First-principles data

compound	case	functional	remark	result
amorphous SiO2 with 4.1 Si-CH3 per nm²	bis(ethylbenzene)molybdenum adsorbed, 1.45 nm² cell	transition-state theory on ωB97M-V//r²SCAN+rVV10	not checked against measurements; one patch of a glass that a learned potential made; the slab may have a lower form	Arrhenius parameter E_a of molecular desorption at 250 °C 0.73 eV; log10 of the rate coefficient for molecular desorption in s⁻¹ at 150 °C 9.2; log10 of the rate coefficient for molecular desorption in s⁻¹ at 250 °C 10.9; log10 of the rate coefficient for molecular desorption in s⁻¹ at 350 °C 12.0; log10 of the rate coefficient for molecular desorption in s⁻¹ at 450 °C 12.8
amorphous HfO₂ with 6.7 OH per 100 Å² of surface	butylsilane adsorbed, 1.19 nm² of surface per supercell	transition-state theory on optB88-vdW//r²SCAN+rVV10	not checked against measurements; one patch of a glass that a learned potential made	Arrhenius parameter E_a of molecular desorption at 250 °C 0.85 eV; log10 of the rate coefficient for molecular desorption in s⁻¹ at 150 °C 7.1; log10 of the rate coefficient for molecular desorption in s⁻¹ at 250 °C 9.0; log10 of the rate coefficient for molecular desorption in s⁻¹ at 350 °C 10.3; log10 of the rate coefficient for molecular desorption in s⁻¹ at 450 °C 11.3
pristine (100) surface of TiN	Mo(CO)6 adsorbed on a full inhibitor layer of pyridine (bound by pyridine → C5H4N* + ½ H2; 4.5 per nm²), less one molecule per cell,, 1.78 nm² of surface per supercell	transition-state theory on r²SCAN+rVV10	not checked against measurements; its electronic state is in doubt; with estimated vibrations	Arrhenius parameter E_a of molecular desorption at 250 °C 0.40 eV; log10(A_des / s⁻¹) for molecular desorption at 250 °C 16.4; log10 of the rate coefficient for molecular desorption in s⁻¹ at 150 °C 11.6; log10 of the rate coefficient for molecular desorption in s⁻¹ at 250 °C 12.5
bare W(110) slab	tetrakis(dimethylamido)hafnium adsorbed on a full inhibitor layer of phenol (bound by phenol → C6H5O* + ½ H2; 2.7 per nm²), 1.48 nm² of surface per supercell	transition-state theory on r²SCAN+rVV10	not checked against measurements; with estimated vibrations	Arrhenius parameter E_a of molecular desorption at 250 °C 0.91 eV; log10(A_des / s⁻¹) for molecular desorption at 250 °C 19.1; log10 of the rate coefficient for molecular desorption in s⁻¹ at 150 °C 8.2; log10 of the rate coefficient for molecular desorption in s⁻¹ at 250 °C 10.3; log10 of the rate coefficient for molecular desorption in s⁻¹ at 350 °C 11.7
bare Ru(0001) slab	tricarbonyl(trimethylenemethane)ruthenium adsorbed on a full inhibitor layer of 1,2-ethanedithiol (bound by ethanedithiol → C2H5S2* + ½ H2; 3.2 per nm²), less one molecule per cell,, 1.57 nm² of surface per supercell	transition-state theory on rev-vdW-DF2//r²SCAN+rVV10	not checked against measurements; the inhibitors move aside, over an unknown barrier; with estimated vibrations	Arrhenius parameter E_a of molecular desorption at 250 °C 2.56 eV; log10 of the rate coefficient for molecular desorption in s⁻¹ at 150 °C -12.3; log10 of the rate coefficient for molecular desorption in s⁻¹ at 250 °C -6.4; log10 of the rate coefficient for molecular desorption in s⁻¹ at 350 °C -2.5